According to B3LYP-D4/C-PCM with no outer waters, aqueous [SbF4(H2O)]⁻ (distorted square pyramidal, singlet) has a minimum bond length r_min(Sb–F) of 1.998 angstrom, a length of the longest antimony–fluorine bond of 2.118 angstrom and a Sb–OH2 bond length of 2.751 angstrom. According to B3LYP-D4/C-PCM with no outer waters, the [SbF2(OH)3]²⁻ dianion in the aqueous phase (roughly square pyramidal, singlet) has a minimum bond length r_min(Sb–F) of 2.353 angstrom, a length of the longest antimony–fluorine bond of 2.397 angstrom, a shortest distance from Sb to a coordinated hydroxide oxygen of 2.052 angstrom and a max. antimony–hydroxide bond length r(Sb–OH) of 2.118 angstrom.